Within PET-OMat-S (machine-learned potential), NaZnO4 (P2/m) (uniaxially strained by +1.5% along [010]) is found to have a volume of 11.4 Å³/atom.
Cd2Zn2SeTe3 (R3m) was studied in PET-OMAD-S (machine-learned potential), where its volume equals 29.6 Å³/atom.
Ge7Sn (P3m1) was studied in GFN1-xTB (tight binding), where its volume equals 25.2 Å³/atom.
Cd2HfTiO6 (R3) was studied in PBEsol, where its volume equals 11.9 Å³/atom.
TiNbCN (R3m) was studied in PBEsol, where its volume equals 10.2 Å³/atom.
Within MACE-MPA-0 (machine-learned potential), MgCd2HgTe4 (Cm) (uniaxially strained by +2.4% along [001]) is found to have a volume of 36.7 Å³/atom.
WMoAl10 (P312) was studied in EAM (force field), where its volume equals 17.0 Å³/atom.
PtRuGeSi (P21) was studied in PBE, where its volume equals 14.4 Å³/atom.